{"compound": "2H-MoTe2", "space_group": "P63/mmc", "system": "vanadium (V, which isn't a vacancy) on Mo's site", "method": "DD-RSH-CAM", "shortest V–Te separation, defect charge 0 [Å]": 2.71, "distance of the V atom from the lattice site, charge 0 [Å]": 0.04, "shortest V–Te separation, defect charge -1 [Å]": 2.70, "distance of the V atom from the lattice site, charge -1 [Å]": 0.01}